Simulation summary

Compound	Symmetry	Functional	Remark	Direct-transition absorption onset at α = 1 × 10⁴ cm⁻¹ [eV]	Computed offset of the absorption onset above the band gap [eV]	Direct-transition absorption onset at α = 10 × 10⁴ cm⁻¹ [eV]	Absorption coefficient at 589 nm from direct transitions [per μm]	η_max of an ideal 0.5 μm thick solar cell (direct transitions only) [%]
Ca₂Ti₆O₁₁N₂	Cm	r2SCAN shifted to the HSE06 gap	-	3.95	0.57	4.21	0.00	0.2
CsRbNpF6	P-31c	r2SCAN shifted to the HSE06 gap	-	7.83	3.64	8.07	0.00	0.0
NaRaBS3	C2/m	r2SCAN shifted to the HSE06 gap	-	3.97	0.57	4.38	0.00	0.2
Mg₅SnO₄(BO₃)₂	C2/m	r2SCAN shifted to the HSE06 gap	-	6.04	0.12	6.77	0.00	0.0
BiAlTeCl4	I-4	r2SCAN+rVV10 shifted to the HSE06 gap	-	3.01	0.18	3.82	0.00	3.8
C₆H₂₈As₄N₂O₂₀Zn₄	P-1	r2SCAN+rVV10 shifted to the HSE06 gap	-	5.86	0.51	6.62	0.00	0.0
K₃V₂Cl₇	I4/mmm	r2SCAN+U+rVV10 shifted to the HSE06 gap	-	4.33	0.32	5.59	0.00	0.0
BiCoO(PO₄)	P2₁/c	r2SCAN+U shifted to the HSE06 gap	-	4.65	0.07	5.40	0.00	0.0
CaBi₂SnO₆	R3	r2SCAN shifted to the HSE06 gap	-	4.32	0.08	4.39	0.00	0.0
RbNa₂LaBr₆	R3	r2SCAN+rVV10 shifted to the HSE06 gap	-	5.78	0.05	5.86	0.00	0.0
Er₂UO₆	Immm	r2SCAN shifted to the HSE06 gap	4f levels left out	3.78	0.75	4.03	0.00	0.9
Li₃Ba₂TaN₄	C2/c	r2SCAN shifted to the HSE06 gap	-	3.55	0.14	3.77	0.00	1.0
Gd₂O₂ICl	P4mm	r2SCAN+rVV10 shifted to the HSE06 gap	-	4.99	0.35	5.68	0.00	0.0
C₁₃H₁₂Cl₂FeN₃O₃	P-1	r2SCAN+rVV10 shifted to the HSE06 gap	-	3.89	0.58	4.34	0.00	0.5
NaLi₂CeCl₆	R3	r2SCAN+U shifted to the HSE06 gap	-	6.38	1.53	7.73	0.00	0.0
bandylite (Cu[B(OH)₄]Cl)	-	r2SCAN shifted to the HSE06 gap	-	4.07	0.04	4.77	0.00	0.0
Cs2TcCl5F	I4mm	r2SCAN+rVV10 shifted to the HSE06 gap	-	3.61	0.20	3.66	0.00	0.8
Sr₂ThF₈	I4/mmm	r2SCAN shifted to the HSE06 gap	-	9.35	0.29	9.49	0.00	0.0
C₄H₁₀CaN₂O₁₀	C2/c	r2SCAN+rVV10 shifted to the HSE06 gap	-	5.48	0.15	6.69	0.00	0.0
C4H7NO4	P21	r2SCAN+rVV10 shifted to the HSE06 gap	-	6.48	0.25	7.01	0.00	0.0
Rb₃NaTl₂Cl₆	C2/m	r2SCAN+rVV10 shifted to the HSE06 gap	-	4.85	0.20	5.34	0.00	0.0
LaHCl2	R3m	r2SCAN+rVV10 shifted to the HSE06 gap	-	5.65	0.01	5.70	0.00	0.0
Sm₂TiO₅	Pnma	r2SCAN shifted to the HSE06 gap	4f levels left out	5.31	0.11	5.53	0.00	0.0
CrPaCl₆	C2/m	r2SCAN+U+rVV10 shifted to the HSE06 gap	-	4.32	1.54	4.38	0.00	1.6